- GaP, Sb_Ga, net magnetization 1 μB (q = +1), 0 μB (q = 0): HISS (remark: such values missed their lab check) vertical emission energy if radiative (electron capture at charge +1) 0.60 eV, vertical photoionization energy (electron release from charge 0) 1.17 eV, vertical emission energy if radiative (hole capture at charge 0) 1.37 eV, vertical photoionization energy (hole release from charge +1) 1.94 eV
- diamond cubic Si (Fd-3m), As on Si's site next to interstitial Cl, net spin 1 μB at charge +1 and 0 μB at charge 0, in a metastable form at charge 0: DD-r2SCAN (remark: one charge is never the lowest (negative U); such values missed their lab check) vertical emission energy if radiative (electron capture at charge +1) 0.15 eV, vertical photoionization energy (electron release from charge 0) 0.65 eV, vertical emission energy if radiative (hole capture at charge 0) 0.50 eV, vertical photoionization energy (hole release from charge +1) 1.00 eV
- rutile O2Ti, Rh_Ti, net magnetization 1 μB (q = 0), 0 μB (q = -1): HSE (remark: depends on the cell's size; the host also self-traps holes; such energies were too low in their lab check) vertical emission energy if radiative (hole capture at charge -1) 0.52 eV, vertical photoionization energy (hole release from charge 0) 1.91 eV
- C (#227), B_C–V_C center, net magnetization 1 μB (q = -2), 0 μB (q = -3): DD-r2SCAN (remark: the pair isn't bound at some charges; an unsure charge correction; such values missed their lab check) vertical emission energy if radiative (electron capture at charge -2) 0.11 eV, vertical photoionization energy (electron release from charge -3) 0.49 eV, vertical emission energy if radiative (hole capture at charge -3) 5.09 eV, vertical photoionization energy (hole release from charge -2) 5.48 eV
- monoclinic HfO2 (#14), Si_Hf–V_O center, 3-coordinate O site, mean O–Hf bond length 2.08 Å, spin-only moments 0 μB (charge -2) and 1 μB (charge -3), charge -3 in a higher-lying local minimum: r²SCAN (remark: a lower electronic state was found; it has rearranged away from the named sites; one charge is never the lowest (negative U); the host also self-traps holes; such energies were too low in their lab check) vertical emission energy if radiative (hole capture at charge -3) 3.59 eV
- corundum (Al2O3), Li_Al, net magnetization 0 μB (q = 0), 1 μB (q = -1): r²SCAN (remark: the spin is unsure; less sure for a partly filled level; such energies were too low in their lab check) vertical emission energy if radiative (electron capture at charge 0) 2.05 eV, vertical photoionization energy (hole release from charge 0) 5.10 eV
- HfO4Zr (#7), Al_Zr, net magnetization 2 μB (q = +1), 1 μB (q = 0): r²SCAN (remark: the same atoms are lower as another defect; one charge would lose its carrier to a band; such energies were too low in their lab check) vertical emission energy if radiative (electron capture at charge +1) 3.60 eV
- AsGa, V_As–H_i center, spin-polarized, total moment 0 μB at charge state +2 and 1 μB at charge state +1, not the lowest-energy structure but a metastable one at charge state +1: HISS (remark: one charge is never the lowest (negative U); such values missed their lab check) vertical emission energy if radiative (electron capture at charge +2) 0.31 eV, vertical photoionization energy (electron release from charge +1) 1.32 eV, vertical emission energy if radiative (hole capture at charge +1) 0.40 eV, vertical photoionization energy (hole release from charge +2) 1.41 eV